Simulation summary

elementary step HCOOH* → HCOO* + H* on C₆H₆-covered Mo(110) with 1.7 preadsorbed C₆H₆ per nm², lateral cell area: 1.75 nm²; RPBE//rev-vdW-DF2 (remark: the clean surface's cell may differ in width); transition-state energy relative to that on the clean surface, both referenced to the gas phase: 0.07 eV
decomposition of surface-bound IrF₆ to surface-bound IrF₅ and F on Ir(211) with 5.5 coadsorbed H atoms per nm², lateral cell area: 1.09 nm²; rev-vdW-DF2 (remark: this method missed its lab check on clean surfaces' barriers; it binds differently on the clean surface); transition-state energy relative to that on the clean surface, both referenced to the gas phase: 1.10 eV
the reaction HCOOH* → HCO* + OH* on Ru(0001) precovered with 0.6 cymene per nm², 1.59 nm² cell, cymene: p-cymene; r²SCAN+rVV10//rev-vdW-DF2 (remark: the same calculation in rev-vdW-DF2 missed its lab check on clean surfaces' barriers; the clean surface's cell may differ in width); transition-state energy relative to that on the clean surface, both referenced to the gas phase: 0.07 eV
surface reaction CH₃OH* → CH₃* + OH* on the (111) facet of Rh precovered with 1.3 acac nm⁻², 1.57 nm² cell, acac: acetylacetonate; optB88-vdW//rev-vdW-DF2 (remark: the same calculation in rev-vdW-DF2 missed its lab check on clean surfaces' barriers; the clean surface's cell may differ in width); transition-state energy relative to that on the clean surface, both referenced to the gas phase: -0.09 eV